First-principles data

| formula | system | theory | remark | minimum log10 ratio of the uptake rate on Ru(0001) to that on HfO2 at 150 °C | minimum log10 ratio of the uptake rate on Ru(0001) to that on HfO2 at 250 °C | minimum log10 ratio of the uptake rate on Ru(0001) to that on HfO2 at 350 °C | upper limit of log10(R_Ru(0001)/R_HfO2) for uptake at 150 °C | upper limit of log10(R_Ru(0001)/R_HfO2) for uptake at 250 °C | upper limit of log10(R_Ru(0001)/R_HfO2) for uptake at 350 °C |
|---|---|---|---|---|---|---|---|---|---|
| bare Ru(0001) surface relative to amorphous HfO2 with 6.7 OH nm⁻² | initial uptake of tricarbonyl(trimethylenemethane)ruthenium after the inhibitor 3-hexyne (100 Pa; a layer with a one-molecule gap in each cell wherever it stays), gas-phase precursor at a pressure of 10 Pa | transition-state theory on r2SCAN+rVV10 (no better than guessing on published processes) | this method missed its lab check on sticking probabilities; first steps on ideal surfaces, not a film's selectivity; one patch of a glass that a learned potential made; the limits are for a further step that takes 1 s or no time; this approach missed its lab check on selectivity; uptake on Ru(0001) is rough | -2.4 | -1.8 | -1.3 | -0.7 | 1.1 | 0.9 |